Calculated properties

Compound & Symmetry & System & Method & Remark & Result \\
\hline
InCoF$_5$ & C2/c & - & HSE06 & - & computed E$_g$ 3.78 eV \\
Al$_6$VTi & P4/mmm & - & r2SCAN & - & bare plasma frequency ω$_{pl}$ 2.56 eV; rms electron group velocity at E$_F$ 3.36 ×10⁵ m/s; figure of merit ρ$_{0λ}$ 27.8 ×10⁻¹⁶ Ω m²; minimum plasma frequency 2.20 eV; max. plasma freq. 2.72 eV; ρλ product along the best axis 25.6 ×10⁻¹⁶ Ω m² \\
Rh$_3$Y & R$\bar{3}$m & - & r2SCAN & - & stiffness coefficient c$_{11}$ 288 GPa; stiffness coefficient c$_{12}$ 143 GPa; stiffness coefficient c$_{13}$ 112 GPa; stiffness coefficient c$_{33}$ 308 GPa; stiffness coefficient c$_{44}$ 39.8 GPa; stiffness coefficient c$_{14}$ 18.3 GPa \\
PrFrSe$_4$ & P4/nbm & - & HSE06 & 4f levels left out & computed lowest direct bandgap 1.88 eV; computed E$_g$ (with SOC) 1.37 eV; computed smallest direct gap including spin–orbit coupling (SOC) 1.85 eV \\
NaZnSb & P4/nmm & 121Sb Mössbauer spectrum & r2SCAN & - & isomeric shift of Sb referred to InSb 0.73 mm/s; e²qQ for Sb 0.30 mm/s; Sb-site V$_{zz}$ -0.69 ×10²¹ V/m²; quadrupole asymmetry parameter for antimony 0.00 \\
Pt$_2$Y$_7$S$_2$ & Imm2 & - & r2SCAN & metallic, and in good metals electrons carry most of the heat & bulk-to-shear modulus ratio 1.95; longitudinal wave velocity 4.13 km/s; shear sound velocity 2.28 km/s; mean sound velocity v$_m$ 2.54 km/s; Debye temperature 260 K; κ$_{min}$ 0.57 W/mK \\
MnAg$_2$KBr$_6$ & P1 & - & r2SCAN+U+rVV10 & - & conduction-band effective mass 4.40 m0 \\
FeCu$_3$La$_2$Sr$_2$O$_{10}$ & Pbam & - & r2SCAN+U & - & shear elastic modulus 68.8 GPa; tensile modulus 178 GPa; lateral contraction ratio ν 0.30; calculated density 6.35 g cm⁻³; bulk modulus 144 GPa; universal anisotropic index 0.48 \\
InMgSrGe$_2$ & I$\bar{4}$m2 & - & r2SCAN & - & Bader partial charge averaged over Sr sites 1.40 e; Bader partial charge averaged over Mg sites 1.54 e; Bader partial charge averaged over In sites -0.25 e; Bader partial charge averaged over Ge sites -1.34 e \\
BiAuCa$_4$O & I4mm & - & r2SCAN+rVV10 & - & enthalpy of formation -1.51 eV per atom \\
Na$_4$CoPoO$_6$ & P2/c & - & r2SCAN+U & - & Bader partial charge averaged over Na sites 0.87 e; Bader partial charge averaged over Co sites 1.37 e; Bader partial charge averaged over Po sites 2.88 e; Bader partial charge averaged over O sites -1.29 e \\
Ba2CuN2 & I4/mmm & - & r2SCAN & - & Fermi-level DOS projected onto Ba 5d orbitals (per eV per Ba atom) 0.13; Fermi-level DOS projected onto Cu 3d orbitals (per eV per Cu atom) 0.34; Fermi-level DOS projected onto N 2p orbitals (per eV per N atom) 0.42 \\
Zn$_5$PtPd$_2$ & I4/mmm & - & r2SCAN & - & unscreened Drude plasma frequency ħω_p 6.18 eV; unscreened plasma energy (minimum over polarisation directions) 5.87 eV; lowest bulk plasmon energy 13.88 eV; localised surface plasmon Q factor (−ε$_1$/ε$_2$) for 633 nm light 1.7; solar-weighted absorptance of an optically thick sample 25 %; fraction of daylight transmitted by a 10-nm-thick film 41 % \\
SnIn$_5$Mg$_4$ & P4/mmm & - & r2SCAN & - & ρλ along the worst axis 11.7 ×10⁻¹⁶ Ω m² \\
SrB$_2$F$_8$ & C2/m & - & r2SCAN & - & effective hole mass parallel to b 4.7 m0; hole eff. mass (19° from [10$\bar{1}$]) 15 m0; hole eff. mass (8° from [101]) 37 m0 \\
Ni$_7$La$_2$ & P6$_3$/mmc & - & r2SCAN & - & CIE 1976 lightness 81; redness (a*) 0.00; color parameter b* 4; CIELAB chroma 4 \\
TiLaAsO & P4/nmm & - & r2SCAN & - & mean atomic volume 19.6 Å^3/atom \\
SmTb(PO4)2 & I-4m2 & - & r2SCAN & - & electron density-of-states effective mass 4.2 m0; effective conduction band density of states (300 K) 2.2e+20 cm^-3; gap to the next-higher conduction band 0.11 eV; effective hole mass 3.3 m0; density of states effective mass of holes 4.5 m0; effective density of states in the valence band at 300 K 2.4e+20 cm^-3 \\
CuRu$_3$Zr$_4$ & Pmmm & - & r2SCAN & - & average QTAIM atomic volume of Zr 13.6 Å³; average QTAIM atomic volume of Ru 22.1 Å³; average QTAIM atomic volume of Cu 17.6 Å³ \\
ZnRhY$_2$ & P4/mmm & - & r2SCAN & - & average QTAIM atomic volume of Y 16.0 Å³; average QTAIM atomic volume of Rh 27.5 Å³; average QTAIM atomic volume of Zn 25.7 Å³ \\
In$_4$AuPt$_3$Sr$_2$ & P$\bar{4}$m2 & - & r2SCAN & - & average QTAIM atomic volume of Sr 19.9 Å³; average QTAIM atomic volume of Pt 29.8 Å³; average QTAIM atomic volume of Au 26.7 Å³; average QTAIM atomic volume of In 20.8 Å³ \\
Al$_6$Ga$_5$Zn & C2/m & - & r2SCAN & - & bulk modulus B$_0$ 76 GPa \\
Ru$_2$YLa$_3$ & C2/m & - & r2SCAN & - & density of states at the Fermi level 0.64 per eV per atom \\
MoTmO$_4$ & C2/c & - & r2SCAN+U & - & effective mass of electrons at an angle of 20° to the crystallographic c axis 0.79 m0; conduction-band effective mass along b 1.4 m0; electron effective mass at 20° from the normal to the bc plane 2.3 m0 \\